| formula | space group | method | result |
|---|---|---|---|
| ordered LiAlS₁.₅Se₀.₅ | C2 | r²SCAN | ρ_calc 2.448 g/cm³; mean distance to the closest neighbouring atom 2.321 Å; cell length a 11.73 Å; cell parameter along the b axis 5.616 Å; c-axis lattice parameter 5.678 Å; lattice parameter β (conventional cell) 118.2 degrees |
| ordered AlP₀.₂As₀.₄Sb₀.₄ | R3m | r²SCAN | ρ_calc 3.730 g/cm³; mean distance to the closest neighbouring atom 2.476 Å; cell length a 4.125 Å; c-axis lattice parameter 50.69 Å; mean distance d_avg of the 4 nearest atoms from the Al site 2.531 Å |
| AlRuAs (aluminum ruthenium arsenide) | P4/nmm | r²SCAN | ρ_calc 7.068 g/cm³; mean distance to the closest neighbouring atom 2.517 Å; cell length a 4.155 Å; c-axis lattice parameter 5.525 Å; mean distance d_avg of the 10 nearest atoms from the Al site 2.755 Å |
| Ta₂Nb₃W intermetallic | Cm | r²SCAN | ρ_calc 12.95 g/cm³; mean distance to the closest neighbouring atom 2.807 Å; cell length a 10.37 Å; cell parameter along the b axis 3.259 Å; c-axis lattice parameter 6.579 Å; lattice parameter β (conventional cell) 108.1 degrees |